{"compound": "Zr12CdTlC6Te4", "space_group": "Amm2", "method": "r²SCAN", "G [GPa]": 77, "Young's modulus (Y) [GPa]": 192}
{"compound": "1H-CaAlSi", "space_group": "P-6m2", "method": "r²SCAN", "G [GPa]": 43, "Young's modulus (Y) [GPa]": 105}
{"compound": "orthorhombic Dy3InSe6", "space_group": "#58", "method": "r²SCAN", "G [GPa]": 35, "Young's modulus (Y) [GPa]": 90}
{"compound": "B2PoF6", "space_group": "P31", "method": "r²SCAN+rVV10", "G [GPa]": 3, "Young's modulus (Y) [GPa]": 7}
{"compound": "cubic Ir16ZnAl15", "space_group": "#225", "method": "r²SCAN", "G [GPa]": 136, "Young's modulus (Y) [GPa]": 347}
{"compound": "CoPd", "space_group": "R-3m", "method": "r²SCAN", "G [GPa]": 79, "Young's modulus (Y) [GPa]": 205}
{"compound": "orthorhombic LaRhO3", "method": "GGA-PBEsol", "G [GPa]": 60, "Young's modulus (Y) [GPa]": 164}
{"compound": "orthorhombic GeMoO4", "space_group": "#18", "method": "r²SCAN+U", "G [GPa]": 117, "Young's modulus (Y) [GPa]": 303}
{"compound": "hexagonal CaRe9Ru50", "space_group": "#189", "method": "r²SCAN", "G [GPa]": 195, "Young's modulus (Y) [GPa]": 489}
{"compound": "orthorhombic Hf2Nb3Al2Si2", "space_group": "#62", "method": "r²SCAN", "G [GPa]": 103, "Young's modulus (Y) [GPa]": 255}
{"compound": "tetragonal Ti2Pt2AlSb", "space_group": "#122", "method": "r²SCAN", "G [GPa]": 66, "Young's modulus (Y) [GPa]": 172}
{"compound": "Pt2Ta4N3", "space_group": "P63/mmc", "method": "GGA-PBEsol", "G [GPa]": 145, "Young's modulus (Y) [GPa]": 375}
{"compound": "cubic NdB6", "space_group": "#221", "method": "GGA-PBEsol", "G [GPa]": 112, "Young's modulus (Y) [GPa]": 279}
{"compound": "monoclinic BiAsS4", "space_group": "#4", "method": "r²SCAN+rVV10", "G [GPa]": 10, "Young's modulus (Y) [GPa]": 27}
{"compound": "trigonal CsZr27Bi18N18", "space_group": "#156", "method": "r²SCAN", "G [GPa]": 16, "Young's modulus (Y) [GPa]": 42}
{"compound": "monoclinic ZrTe3", "space_group": "#12", "method": "r²SCAN+D4", "G [GPa]": 23, "Young's modulus (Y) [GPa]": 56}
{"compound": "TaSi", "space_group": "Immm", "method": "r²SCAN", "G [GPa]": 113, "Young's modulus (Y) [GPa]": 283}
{"compound": "Co5Ga2As2", "space_group": "R-3m", "method": "r²SCAN", "G [GPa]": 25, "Young's modulus (Y) [GPa]": 64}
{"compound": "ZrNi3Ga2", "space_group": "P63/mmc", "method": "r²SCAN", "G [GPa]": 72, "Young's modulus (Y) [GPa]": 190}
{"compound": "cubic Ti3TaC4", "space_group": "#221", "method": "r²SCAN", "G [GPa]": 217, "Young's modulus (Y) [GPa]": 520}
{"compound": "orthorhombic BaPbAl4O8", "space_group": "#31", "method": "r²SCAN", "G [GPa]": 44, "Young's modulus (Y) [GPa]": 111}
{"compound": "hexagonal W3ReC4", "space_group": "#187", "method": "r²SCAN", "G [GPa]": 309, "Young's modulus (Y) [GPa]": 742}
{"compound": "orthorhombic NiAl2O4", "space_group": "#62", "method": "r²SCAN+U", "G [GPa]": 95, "Young's modulus (Y) [GPa]": 241}
{"compound": "trigonal Pt3Ga5Ge", "space_group": "#156", "method": "r²SCAN", "G [GPa]": 20, "Young's modulus (Y) [GPa]": 58}